orthorhombic La4SO3Te2 (space group C222) was studied in PBEsol, where its volume equals 24 Å³/atom.
Within PBEsol, CuPt-ordered GaAs0.5Sb0.5 (11-20) (space group R3m) (d_slab = 6.2 Å) is found to have a surface energy of 0.6 J/m2.